molybdenum impurity at the CSL Σ5 (210)[001] symmetric tilt boundary in fcc iridium, Ir-site substitution, d = 1.9 Å from the GB plane, GB area per solute 0.83 nm² | r2SCAN meta-GGA (remark: this method missed its lab check) | segregation energy relative to a substitutional site in bulk Ir (negative = favorable segregation) 0.14 eV